We ran DFT-PBEsol on the (110) facet of Hf$_2$AgCu [P4mm] (7.0 Å film) and found that its density of states within about 0.2 eV of the Fermi level is 0.779 states/eV per atom.

When the (100) facet of Ba$_2$Sr$_3$Pd [Immm] (6.6 Å film) is calculated with r2SCAN+SOC, the density of states within about 0.2 eV of the Fermi level is 1.160 states/eV per atom.

We ran DFT-HSE06 on CaNiPN [P4/nmm] and found that its density of states within about 0.2 eV of the Fermi level is 0.291 states/eV per atom.

When the (10-10) surface of MoPd2Au2 [P-3m1] (4.8 Å film) is calculated with DFT-HSE06, the density of states within about 0.2 eV of the Fermi level is 0.334 states/eV per atom.

We ran r2SCAN+SOC on the (11-20) facet of Sc$_4$GaC$_2$Sb [P-6m2] (8.3 Å film) and found that its density of states within about 0.2 eV of the Fermi level is 0.336 states/eV per atom.

When the (11-20) facet of Hf$_2$ZnN [R-3m] (6.4 Å film) is calculated with DFT-r2SCAN, the density of states within about 0.2 eV of the Fermi level is 0.623 states/eV per atom.

We ran SOGGA on the (111) facet of WIr$_3$ [Pm-3m] (4.5 Å film) and found that its density of states within about 0.2 eV of the Fermi level is 1.119 states/eV per atom.

When the (001) surface of Au6Ag5Cu [Immm] (18.2 Å film) is calculated with DFT-PBEsol, the density of states within about 0.2 eV of the Fermi level is 0.308 states/eV per atom.

When the (110) facet of SrSc$_4$Zn$_5$ [P4/mmm] (9.6 Å film) is calculated with DFT-PBEsol, the density of states within about 0.2 eV of the Fermi level is 1.024 states/eV per atom.

When the (101) facet of Hf$_2$Ni [I4/mcm] (10.0 Å film) is calculated with DFT-PBEsol, the density of states within about 0.2 eV of the Fermi level is 1.051 states/eV per atom.

We ran DFT (LDA) on AgAl3 [Pmmn] and found that its density of states within about 0.2 eV of the Fermi level is 0.300 states/eV per atom.

We ran DFT-PBEsol on the (110) facet of CaYAuAg [F-43m] (10.1 Å film) and found that its density of states within about 0.2 eV of the Fermi level is 0.757 states/eV per atom.

When the (110) facet of Y$_5$Ru$_4$Ga [P4/mmm] (9.6 Å film) is calculated with WC (remark: doubtful), the density of states within about 0.2 eV of the Fermi level is 0.885 states/eV per atom.

When the (010) surface of FeCo6Ga3 [P21/m] (8.0 Å film) is calculated with DFT-HSE06, the density of states within about 0.2 eV of the Fermi level is 0.186 states/eV per atom, the spin polarisation near the Fermi level is 24.65 % and the largest spin moment on one atom is 3.401 μB.

We ran HSE03+SOC on the (110) facet of La$_3$ZnIn$_2$ [P4/mmm] (5.3 Å film) (remark: doubtful) and found that its density of states within about 0.2 eV of the Fermi level is 0.863 states/eV per atom.

We ran DFT-HSE06 on a thin (100)-oriented layer of CaAu$_2$Si$_2$ (about 11 Å thick, with Cu for the outermost Au) and found that its density of states within about 0.2 eV of the Fermi level is 0.335 states/eV per atom.